Simulation summary

| compound | space group | case | theory | remark | result |
|---|---|---|---|---|---|
| gaseous InClI2 | - | - | ωB97X-D3(BJ) | - | dipole moment 1.22 D |
| CH2OH* → HCHO* + H* on Si-terminated HfSi(210) (b < c < a) | - | - | RPBE//rev-vdW-DF2 | - | E_a from the adsorbed reactant 0.74 eV |
| hydroxylated α-cristobalite SiO2(101) (single silanols, 4.9 OH/nm²) | - | C atom (in C4H11NSi; bonded to 2 H, N and C; one of 2 alike) of the adsorbed product of the step O-SiH2(NEt2)* + H → O-SiH(NEt2)* + H2 (earlier: SiH2(NEt2)2 binds at O-H and loses NEt2 as HNEt2), coverage 0.61 per nm² | HSE06 ΔSCF on r2SCAN+rVV10 geometries | not checked against measurements; the product may have lower forms | C 1s core-electron binding-energy shift referenced to the C with 2 H, N and C neighbours in gas-phase bis(diethylamino)silane 0.02 eV |
| adsorbate-free Ir(111) | - | C atom (in C7H9; bonded to 2 H and 2 C) of the adsorbed product of the step Ru(EtCp)2 → Ru(EtCp)* + EtCp*, coverage 0.98 per nm² | r2SCAN ΔSCF on r2SCAN+rVV10 geometries | its lab check passed, but had no case like this; the product may have lower forms | C 1s binding energy (referenced to the Fermi level, calibrated to one measured line) 284.66 eV |
| amorphous In-Ga-Zn oxide (In:Ga:Zn = 1:3:6) | - | O atom (bonded to 2 Ga and 1 Zn; 2.80 Å from the defect) at an O vacancy holding one H (charge -1; as H on metal; the missing O was bonded to 1 Ga and 3 Zn; nearest metals Zn at 1.7 Å, Ga at 1.8 Å, Zn at 2.1 Å, Zn at 2.1 Å and Ga at 3.4 Å) | r²SCAN | such values missed their lab check; a learned potential made the glass; it may ionize in a larger cell; metals trap two of the electrons, and in HSE06 such forms are almost never as stable as charge +1 | NQCC C_Q for ¹⁷O 5.23 MHz; EFG asymmetry parameter η 0.29 |
| bare GaN(10-10) surface | - | surface N atom (bonded to 3 Ga, and to C of the adsorbate; 0.1 Å below the adsorbate-free surface's top heavy atom) beside intact adsorbed W(CO)6, coverage 1.01 per nm² | r2SCAN on r2SCAN+rVV10 geometries | at best metastable, as a reacted form is lower | Bader effective charge of nitrogen in the ground state -1.51 e; Bader atomic charge q(N) in the core-hole final state, hole charge counted -1.32 e |
| cubic strontium titanium trioxide | - | Ga atom occupying a Ti lattice site (Ga_{Ti}) | r2SCAN with HSE06 band edges | the host's gap is unsure; the carriers probably lie mostly on the host's atoms; this method missed its lab check | (+1/−1) defect level above the top of the valence band 0.43 eV; (+1/−1) defect level below the bottom of the conduction band 2.90 eV |
| MgO | Fm-3m | Ti on Mg's site next to a vacancy of O, charge -1, spin 3/2, about C4v symmetry, nucleus: Ti with 5 O at 2.23 to 2.36 Å, part of the defect and with the most spin | r2SCAN on HSE06 geometries | transition-metal guests' couplings missed their lab check; the orbital term is left out, and may be large; in a test radical the isotropic part was over 25% off the all-electron value | ⁴⁷Ti anisotropic hyperfine coupling b (A∥ = a + 2b) 0.95 MHz |